DFT (r2SCAN) predicts that LaPtAu4 [R3m] has a V/N of 20 Å³/atom.

DFT (r2SCAN) gives Ga8CoLu2 [P4/mmm] a V/N of 17 Å³/atom.

DFT (r2SCAN) predicts that Rh3Fe2Cr [Cmmm] has a V/N of 14 Å³/atom.

r2SCAN+rVV10 predicts that Rb3Sr2PaSe6 [C2/m] has a V/N of 33 Å³/atom.